{"compound": "amorphous indium gallium zinc oxide with an atomic ratio of In:Ga:Zn = 2:1:2", "system": "O atom (bonded to 1 In and 2 Ga; 3.97 Å from the defect) at interstitial H (charge -1; as H on metal; nearest metals In at 1.8 Å, In at 2.0 Å, Zn at 2.4 Å, Zn at 2.7 Å and In at 3.2 Å)", "method": "r²SCAN", "remark": "not checked against measurements; a learned potential made the glass; usually not the lowest form at this charge; without the cell's charged background, about 0.2 eV higher per unit of positive charge; with the core hole its sign may differ", "initial-state O 1s binding-energy shift (relative to its element's mean in the defect-free film) [eV]": -0.03, "initial-state O 1s binding-energy shift (relative to the same atom without the defect) [eV]": -0.11}
{"compound": "CuAu-I Ga0.5Al0.5As", "system": "I replacing As (I_{As}), ordered phase of the alloy", "method": "DD-RSH-CAM", "transition level above valence band (+2/0) [eV]": 1.51, "transition level below conduction band (+2/0) [eV]": 0.50}
{"compound": "Mg substituting for Al at the coincidence interface of Al-terminated θ-CuAl2(001) with TiN(001)", "system": "energetically preferred site, 0.72 nm² of interface per solute atom, 1:4 surface cells matched at 0°, mismatch strain of 0.3% and 0.3% taken up by TiN", "method": "r²SCAN", "remark": "an idealized interface, with no sites tried inside the TiN", "shortest Mg-N distance from the solute [Å]": 2.12, "shortest Mg-Cu distance from the solute [Å]": 2.51, "shortest Mg-Al distance from the solute [Å]": 2.79, "Bader charge of the Mg solute [e]": 1.57, "Voronoi volume of the Mg solute [Å³]": 16.5}
{"compound": "amorphous indium gallium zinc oxide with an atomic ratio of In:Ga:Zn = 2:1:3", "system": "H atom (neighbours Zn at 1.65 Å (which has 3 O), Zn at 1.67 Å (3 O); nearest O at 2.69 and 2.85 Å) at an O vacancy holding two H (charge +2; as one H on metal and a hydroxyl; the missing O was bonded to 1 Ga and 3 Zn; nearest metals Zn at 1.9 Å, Zn at 2.0 Å, Zn at 2.3 Å, Ga at 3.1 Å and Zn at 3.4 Å)", "method": "LAK on r2SCAN geometries", "remark": "such values missed their lab check, which had only other elements; a learned potential made the glass", "quadrupole coupling C_Q of ²H [MHz]": 0.059, "field-gradient asymmetry η": 0.62}
{"compound": "amorphous Si2N2O with 1.7 NH2, 3.4 OH and 3.4 NH per nm²", "system": "surface Si atom (bonded to O and 2 N, and to O of the adsorbate; 1.5 Å below the adsorbate-free surface's top heavy atom) beside reacted O2 (split into O (on N) and O (on Si)), coverage 0.85 per nm²", "method": "r2SCAN+rVV10", "remark": "one small patch, and a learned potential made the glass; the surface is metastable, as it has a lower form; other products may be lower", "bond length Si-O [Å]": 1.63, "shortest bond length Si-N [Å]": 1.69, "longest bond length Si-N [Å]": 1.76, "bond length Si-O (to the adsorbate) [Å]": 1.64}
{"compound": "zinc-blende ZnS", "system": "Pb replacing Zn (Pb_{Zn}), charge +2, atom: Zn with 4 S at 2.30 to 2.42 Å, 3.9 Å from the defect", "method": "r2SCAN ΔSCF", "remark": "such values missed their lab check, which had only other elements", "core-level Zn 2p binding-energy shift (relative to the perfect crystal) [eV]": 0.81, "initial-state part of the Zn 2p shift (relative to the perfect crystal) [eV]": 0.86, "final-state (screening) part of the Zn 2p shift (relative to the perfect crystal) [eV]": -0.05}
{"compound": "gas-phase silylation reaction GaF3 + SiHCl3 → Ga(SiCl3)F2 + HF", "method": "transition-state theory with Eckart tunneling on CCSD(T)//ωB97X-D3(BJ)", "remark": "not checked against measurements; its basis overbinds saddles with such heavy atoms, so the barrier is probably too low", "log10 of the rate constant in cm³ molecule⁻¹ s⁻¹ (100 °C, high-pressure limit)": -33.4, "log10 of the rate constant in cm³ molecule⁻¹ s⁻¹ (200 °C, high-pressure limit)": -29.4, "log10 of the rate constant in cm³ molecule⁻¹ s⁻¹ (300 °C, high-pressure limit)": -26.7, "log10 of the rate constant in cm³ molecule⁻¹ s⁻¹ (400 °C, high-pressure limit)": -24.8}
{"compound": "a free-standing (100) film of 8 cation layers cut from tetragonal (P42/nmc) Hf0.5Zr0.5O2", "system": "indexed on a 3.6 × 3.6 × 5.2 Å cell, Hf and Zr in alternate planes, with 1 HCl taken up on each face per 37 Å² cell", "method": "PBEsol on r2SCAN+rVV10 geometries", "remark": "not checked against measurements; the bare film is only metastable", "energy change from the bare film (per HCl taken up, negative if favorable) [eV]": -2.487}
{"compound": "gallium zinc oxide (amorphous, 1 Ga per 2 Zn)", "system": "O atom (bonded to 2 Ga; to 2 Ga and 1 Zn without the defect; 1.49 Å from the defect) at interstitial H (charge +1; as a hydroxyl; nearest metals Ga at 2.3 Å, Zn at 2.4 Å, Ga at 2.4 Å, Ga at 2.6 Å and Zn at 2.7 Å)", "method": "r²SCAN", "remark": "such values missed their lab check; a learned potential made the glass", "quadrupole coupling C_Q of ¹⁷O [MHz]": -3.70, "field-gradient asymmetry η": 0.55}
{"compound": "the reaction N2H4* → 2 NH2* on Ru(0001) precovered with 1.3 chd per nm²", "system": "1.59 nm² cell, chd: 1,3-cyclohexadiene", "method": "rev-vdW-DF2", "remark": "this method missed its lab check on clean surfaces' barriers; the search may have missed a lower arrangement of the layer; any barrier to entering the layer is left out", "energy of the transition state relative to the gas-phase reactant [eV]": -1.04}
{"compound": "wurtzite-type ZnS with calcium substituted on 33.3% of the cation sites", "system": "zero external stress, random alloy modelled by one Zn32Ca16S48 SQS", "method": "r²SCAN", "remark": "not checked against measurements", "electromechanical coupling kt² [%]": 15.6}
{"compound": "amorphous LaAlO3 network", "system": "reaction Al-O + HF → Al-F + H-O of one molecule with one Al-O bond, mean of representative bonds, n = 2", "method": "r2SCAN+rVV10", "remark": "this method missed its lab check on reaction energies; a learned potential made the glass; the search is unsure in glasses with a metal; many such bonds gave no path; at some sites the attacked bond doesn't fully break; at some sites it includes a lasting rearrangement of the glass", "reaction energy (from the free gas and the empty glass, negative if favourable) [eV]": -0.55}